First-principles data

K4ZnP2 (potassium zinc phosphide) (space group R-3m, rhombohedral) | LAK | formation enthalpy: -0.56 eV atom⁻¹
Pd4B (palladium boride) (space group C2/c, monoclinic) | r2SCAN | B0: 170 GPa
CsSrH3 (cesium strontium hydride) (space group Pm-3m, cubic) | r2SCAN | magnetization M: 0.00 μ_B/atom
AlSiO3 (space group P-31m, trigonal) | r²SCAN+rVV10 | magnetization M: 0.00 μ_B/atom
Ni5Ge (nickel germanide) (space group Cmme, orthorhombic) | r2SCAN | B0: 211 GPa
AgCuSe2 (silver copper selenide) (space group C2/m, monoclinic) | r²SCAN+rVV10 | magnetization M: 0.00 μ_B/atom
BaMgSe2 (space group Cmcm) | r²SCAN+rVV10 | mean atomic volume: 29.4 Å³/atom
itsiite (Ba2CaSi4B2O14) | r2SCAN | B0: 94 GPa
BaY2O2 (barium yttrium oxide) (space group I4/mmm, tetragonal) | r2SCAN | formation enthalpy: -2.50 eV atom⁻¹
Ti2NbSi (titanium niobium silicide) (space group P42/n, tetragonal) | r2SCAN | volumetric mass density: 5.43 g/cc | energy relative to competing phases: 43 meV atom⁻¹ | cohesion energy: 5.60 eV atom⁻¹ | electronic density of states at the Fermi level N(EF): 0.65 per eV per atom
delafossite AgInO2 | the RPA on formation and cohesion (on r²SCAN's orbitals) (remark: from fcc In) | RPA-calculated E_form: -1.24 eV atom⁻¹
tau-Zr2Co21B6, double counting: fixed, kelvin: 600 | r²SCAN+DMFT at 600 K with a fixed double counting, paramagnetic | DMFT gap in the paramagnetic phase: 0.0 eV | DMFT long-time local moment along one axis in the paramagnetic state, maximum over sites: 0.60 μ_B | max. local √⟨m_z²⟩ (DMFT): 1.58 μ_B
ScNbO4 (space group I41/a) | r2SCAN | mean atomic volume: 10.9 Å³/atom
AlIr2O6 (aluminum iridium oxide) (space group P321, trigonal), (20-21) face | r2SCAN | surface formation energy: 1.99 J/m²
Ba-Rh-Sn compound BaRh3Sn2 (space group P6/mmm, hexagonal), (21-31) face | r2SCAN | workfunction: 3.46 eV
RbSbF6 (space group R-3, rhombohedral) | r2SCAN | magnetization M: 0.00 μ_B/atom